rev-vdW-DF2//r2SCAN+rVV10 predicts that MoF₆ adsorbate on a fluorinated α-Al₂O₃(0001) slab, 15.3 bridging F atoms/nm² (coverage 0.73 per nm², intact) (remark: not checked against measurements) has an adsorption energy (negative if bound) of -0.18 eV.